Formula	Space group	Case	Theory	Result
AlInNSb	No. 156	+1% uniaxial strain along [0001]	PBE	cell length a 3.929 Å; c-axis lattice parameter 6.675 Å; calculated density 5.165 g/cm^3; average nearest-neighbor distance 2.178 Å; minimum first-shell distance around N 1.876 Å; d_max from N to its first coordination shell 1.876 Å
Ti3HfSi4	No. 6	-	r2SCAN	cell length a 5.059 Å; lattice constant b 3.666 Å; c-axis lattice parameter 6.615 Å; calculated density 5.880 g/cm^3; average nearest-neighbor distance 2.500 Å; angle between the a and c axes of the conventional cell 90.50 degrees
Si2GeC	No. 8	at 4 GPa	PBEsol	cell length a 12.45 Å; lattice constant b 3.387 Å; c-axis lattice parameter 6.095 Å; calculated density 4.016 g/cm^3; average nearest-neighbor distance 2.018 Å; minimum first-shell distance around Ge 2.265 Å
RePtSe4	No. 156	at 1.5 GPa	rev-vdW-DF2	cell length a 3.602 Å; c-axis lattice parameter 11.14 Å; calculated density 9.250 g/cm^3; average nearest-neighbor distance 2.525 Å; minimum first-shell distance around Re 2.547 Å; d_max from Re to its first coordination shell 2.549 Å